{"formula": "Ti3C2V", "sg": "P63/mmc", "xc": "HSE06", "DOS within ~0.4 eV of EF [states/eV per atom]": 0.488, "elastic stiffness coefficient c11 [GPa]": 184.3, "elastic stiffness coefficient c12 [GPa]": 338.9, "elastic stiffness coefficient c13 [GPa]": 59.52, "elastic stiffness coefficient c33 [GPa]": 332.3, "elastic stiffness coefficient c44 [GPa]": 41.71}
{"formula": "LaPt2Sn", "sg": "R-3m", "xc": "PBEsol", "bulk modulus B0 [GPa]": 103}
{"formula": "Zr6AgIn", "sg": "Pm-3", "xc": "PBEsol", "heat of formation [eV per atom]": -0.19}
{"formula": "KNaTl2I4", "sg": "P2/m", "case": "+3% uniaxial strain along [100]", "xc": "PBEsol", "lowest Γ-point phonon frequency excluding acoustic modes (imaginary reported as negative) [cm-1]": 20.77, "average high-frequency dielectric constant": 4.372, "n∞ (orientational average)": 2.091}
{"formula": "γ-P3N5", "case": "-3% [100] uniaxial strain, lateral dimensions fixed", "xc": "SCAN+rVV10", "calculated band gap Eg [eV]": 3.25, "lab value": "P3N5 (amorphous): optical gap 5.1 eV (film, approximate value)"}
{"formula": "LaAg2GeSi", "sg": "I4mm", "case": "+2.4% biaxial strain in the (001) plane, other dimensions held", "xc": "HSE06", "remark": "without LO-TO splitting", "top zone-centre optical mode [cm-1]": 339}
{"formula": "Na2YAsO4", "sg": "P2/m", "xc": "WC", "heat of formation [eV per atom]": -2.18}
{"formula": "AuCl", "sg": "I41/amd", "xc": "HSE06@PBE", "calculated minimum vertical band gap [eV]": 2.357}
{"formula": "LiHfPtGa", "sg": "F-43m", "xc": "HSE06", "calculated band gap Eg [eV]": 1.82}
{"formula": "SrMgCu2", "sg": "R-3m", "xc": "HSE06", "Debye temperature derived from elastic moduli [K]": 231.2}
{"formula": "Hf2TiSe3S3", "sg": "P1", "xc": "rVV10", "mean atomic volume [Å^3/atom]": 23.3}
{"formula": "KInS", "sg": "P21/m", "case": "(001) biaxial strain, ε = +3%", "xc": "r2SCAN", "lowest Γ-point phonon frequency excluding acoustic modes (imaginary reported as negative) [cm-1]": 47.51, "average high-frequency dielectric constant": 5.562, "n∞ (orientational average)": 2.358}